Simulation summary

[PBE0@PBE] GeBi3SbTe7 [P3m1]: calculated smallest valence-to-conduction band gap at the same k-point = 1.066 eV
[PBE+D3(BJ)] Mg2ZnO3 [P-3m1]: calculated smallest valence-to-conduction band gap at the same k-point = 3.505 eV